First-principles data

1. Hf6NiPt (Pm-3): r2SCAN density of states within about 0.2 eV of the Fermi level 1.085 states/eV per atom
2. Fe5CoNi2 (I4/mmm), (001)-plane biaxial strain: +2%: r2SCAN density of states within about 0.2 eV of the Fermi level 0.614 states/eV per atom, spin polarisation near the Fermi level -56.50 %, largest spin moment on one atom 2.857 μB
3. Ba3Ag2Bi4 (C2/m), on the lattice of Ba3Ag2Sb4: HSE06 (remark: doubtful: a control may not isolate what it is meant to, or may not be quite as described) density of states within about 0.2 eV of the Fermi level 0.132 states/eV per atom
4. Ti2RuPt3Si4 (P-4m2), under 15 GPa pressure: LAK density of states within about 0.2 eV of the Fermi level 0.368 states/eV per atom
5. TaVAu4Ni2 (C222): r2SCAN density of states within about 0.2 eV of the Fermi level 0.592 states/eV per atom, spin polarisation near the Fermi level 35.95 %, largest spin moment on one atom 2.258 μB
6. In2Si7 (P-31m): PBEsol density of states within about 0.2 eV of the Fermi level 0.394 states/eV per atom
7. Sc3SiS2 (Immm), under biaxial strain of +1% in the (001) plane, other dimensions fixed: r2SCAN density of states within about 0.2 eV of the Fermi level 0.299 states/eV per atom, energy relative to the unstrained cell 2.645 meV/atom, mean in-plane stress, positive in tension 2.203 GPa
8. Au2CuSn (Fm-3m), under 4 GPa pressure: OFR2 density of states within about 0.2 eV of the Fermi level 0.262 states/eV per atom, mean Fermi velocity 9.570 10⁵ m/s
9. Y2ZnSi (P4/mmm), same cell size and shape as La2ZnSi: rVV10+U (remark: doubtful) density of states within about 0.2 eV of the Fermi level 0.577 states/eV per atom
10. Sc3Au2Zn2In2 (Cm), on the lattice of Sc3Au2Al2Zn2: HSE06 density of states within about 0.2 eV of the Fermi level 0.280 states/eV per atom
11. CdSnBi2 (P4/mmm): MN15-L density of states within about 0.2 eV of the Fermi level 0.546 states/eV per atom, mean Fermi velocity 8.453 10⁵ m/s
12. monteponite (CdO): LDA density of states within about 0.2 eV of the Fermi level 0.202 states/eV per atom, mean Fermi velocity 2.438 10⁵ m/s, shear modulus (Hill average) 51.34 GPa, Young's modulus (Hill average) 139.5 GPa, energy relative to the wurtzite structure -66.86 meV/atom, Poisson's ratio (Hill average) 0.359
13. TiNb3CN3 (R3m): rev-vdW-DF2 density of states within about 0.2 eV of the Fermi level 0.359 states/eV per atom
14. HfNb3N4 (C2/m): PBEsol density of states within about 0.2 eV of the Fermi level 0.376 states/eV per atom
15. Ca2W2N5 (C2/m), +3% shear, axes [010] and [001]: r2SCAN density of states within about 0.2 eV of the Fermi level 0.177 states/eV per atom, energy relative to the unstrained cell 2.528 meV/atom, shear stress 1.839 GPa
16. CaAg2 (Imma), +2% biaxial strain in the (001) plane: PBEsol (remark: doubtful: the k-mesh, or the interpolation on it, may be too coarse) density of states within about 0.2 eV of the Fermi level 0.390 states/eV per atom
17. CaReSb2 (P4/nmm): WC density of states within about 0.2 eV of the Fermi level 0.648 states/eV per atom
18. Sr2PtCoSi2 (P-4m2), +1.6% biaxial strain in the (001) plane: OFR2 density of states within about 0.2 eV of the Fermi level 0.613 states/eV per atom, mean in-plane stress, positive in tension 1.389 GPa
19. LiPt4PdSb (P4/mmm): TM density of states within about 0.2 eV of the Fermi level 0.593 states/eV per atom
20. alpha-TiPd, +0.5% uniaxial deformation along [001]: PBEsol density of states within about 0.2 eV of the Fermi level 1.163 states/eV per atom, mean Fermi velocity 2.979 10⁵ m/s, energy relative to the unstrained cell 0.154 meV/atom, uniaxial stress, positive in tension 0.921 GPa
21. MgPtNiIn (F-43m), under 6 GPa pressure: revTPSS density of states within about 0.2 eV of the Fermi level 0.498 states/eV per atom, mean Fermi velocity 6.820 10⁵ m/s
22. ErZrCo2 (Fm-3m), (110)-plane biaxial strain: +1.5%: PBEsol (remark: doubtful) density of states within about 0.2 eV of the Fermi level 1.928 states/eV per atom, mean Fermi velocity 1.316 10⁵ m/s, spin polarisation near the Fermi level -65.53 %, energy relative to the unstrained cell 3.881 meV/atom
23. Ti2Ge (I4/mcm): LDA density of states within about 0.2 eV of the Fermi level 0.559 states/eV per atom
24. FeNi5Pd (Imm2): r2SCAN density of states within about 0.2 eV of the Fermi level 1.023 states/eV per atom, spin polarisation near the Fermi level -71.10 %, largest spin moment on one atom 3.090 μB